{"compound": "Cu3Sn (021) (Pmmn) on a Fe3Al (110) (Fm-3m) substrate", "method": "r2SCAN+rVV10", "work of separation [J/m²]": 3.09, "shortest distance across [Å]": 2.38, "contact potential [eV]": -0.351}
{"compound": "Th (100) (Fm-3m) on a Ni2Si (100) (Pnma) substrate", "method": "r2SCAN+rVV10", "work of separation [J/m²]": 3.95, "shortest distance across [Å]": 2.84, "contact potential [eV]": -1.31}
{"compound": "YPO4 (100) (I41/amd) on a La2O2Se (0001) (P-3m1) substrate", "method": "r2SCAN+rVV10", "work of separation [J/m²]": 1.37, "shortest distance across [Å]": 2.15, "interface dipole [eV]": 1.01}
{"compound": "Ca3WO6 (010) (P21/c)/CuInS2 (110) (I-42d) interface", "method": "r2SCAN+rVV10 with HSE06 band edges", "valence offset (film less substrate) [eV]": -2.49, "conduction offset (film less substrate) [eV]": 0.937}